Computed values

Tl2HgSe2 (Pbam), (010) surface, 11.4 Å film; HISS; calculated band gap: 1.67 eV
AgIBr2 (C2/m), (100) surface, 3.7 Å film; rMGGAC; calculated band gap: 1.59 eV
Ta3W2Ru (P4/mmm), (101) surface, 12.1 Å film; r2SCAN; calculated band gap: 0.00 eV
Co2AgCu (R3m), (11-20) surface, 6.5 Å film; HSE12s; calculated band gap: 0.00 eV
AgInTiS₃, (010) slab, thickness ≈ 8 Å, indices referred to the ordered cell, Hg substituted for the outermost In; HSE06; calculated band gap: 0.00 eV
HfZrAg (I4mm, no. 107); PBEsol; calculated band gap: 0.00 eV
ZrTiAg (Cm); rMS-RPBEl; calculated band gap: 0.00 eV
Pd₆Ge₂Sb (P6̄2m, no. 189), (101̄0)-oriented surface, 6.2-Å-thick slab; optB88-vdW; calculated band gap: 0.00 eV
CaMg₆Y₂ (P6/mmm, no. 191), (112̄0)-oriented surface, 13.5-Å-thick slab; PBEsol; calculated band gap: 0.00 eV
Sc₂ZnN (Cmcm, no. 63), (001)-oriented surface, 6.6-Å-thick slab; HSE06; calculated band gap: 0.00 eV
Cs₂MnF₂Cl₄ (I4/mmm, no. 139), (100)-oriented surface, 6.9-Å-thick slab; HSE06; calculated band gap: 2.34 eV
GaAlSe₃ (Cmc2₁, no. 36), 2D sheet, thickness 1 layer; evGW0@r2SCAN; calculated band gap: 3.73 eV
CaPd4In2, (100) film, about 12 Å thick (on the ordered crystal's own axes); HSEsol; calculated band gap: 0.00 eV
Fe₃Pd₄Co (I4/mmm, no. 139); HISS; calculated band gap: 0.00 eV
Sc₈P₄SeS₃ (Fmm2, no. 42); HSEsol; calculated band gap: 0.00 eV
VGaF₆ (P1̄, no. 2); HSE06; calculated band gap: 3.73 eV